crystal; case; theory; remark; 298 K enthalpy referenced to the isolated reactants [kJ mol⁻¹]
the reactant complex of the gas-phase reaction Hf(CH3O)3Cp + Si(NH2)4 → Hf(CH3O)2(NH2)Cp + Si(NH2)3(OCH3); "singlet; second reactant: a molecular model of an amino group; surface modeled: silicon nitride"; ωB97M-V//ωB97X-D3(BJ); not checked against measurements; -59.3